trigonal AuSbTe4 [P-3m1, #164]; r²SCAN+D4; atomic volume 28.7 A^3/atom
CaYNbVO6 [Pc]; r²SCAN+U; density ρ 5.13 g/cm^3; decomposition energy (negative if stable) 1 meV per atom